Computed values

Calculations on tetragonal NiPdAl (P4/mbm, No. 127) (superlattice with a 1 + 1 repeat) with r²SCAN yield a ρ_calc of 7.909 g/cc, an average nearest-neighbor distance of 2.457 angstrom, a lattice parameter a of 5.609 angstrom, a c-axis lattice parameter of 5.129 angstrom, an avg. distance from Pd to its 15 NNs of 2.852 angstrom and an avg. distance from Ni to its 15 NNs of 2.845 angstrom.
With r²SCAN, we obtain for monoclinic LuScNAs (P2_1/m, No. 11) (superlattice with a 2 + 2 repeat) a ρ_calc of 7.725 g/cc, an average nearest-neighbor distance of 2.464 angstrom, a lattice parameter a of 7.343 angstrom, a b-axis lattice constant of 3.539 angstrom, a c-axis lattice parameter of 10.23 angstrom and an angle β between the conventional lattice vectors a and c of 92.75 °.
With r²SCAN, we obtain for trigonal ZnPd3Cu2 (P-3m1, No. 164) a ρ_calc of 10.52 g/cc, an average nearest-neighbor distance of 2.582 angstrom, a lattice parameter a of 4.236 angstrom, a c-axis lattice parameter of 5.198 angstrom and an avg. distance from Zn to its 8 NNs of 2.593 angstrom.
With HSE06, we obtain for Y2SeSF2 (P2/c) (2 + 2 superlattice) a ρ_calc of 4.444 g/cc, an average nearest-neighbor distance of 2.454 angstrom, a lattice parameter a of 6.782 angstrom, a b-axis lattice constant of 7.939 angstrom, a c-axis lattice parameter of 9.461 angstrom and an angle β between the conventional lattice vectors a and c of 106.5 °.